Calculations on BaKI2Br (No. 63) with r2SCAN+rVV10 shifted to the HSE06 gap yield a n (E ∥ a, λ = 589 nm) of 1.86, a real part of the refractive index for E ∥ b at 589 nm of 1.85 and a c-axis refractive index at 589 nm of 1.82.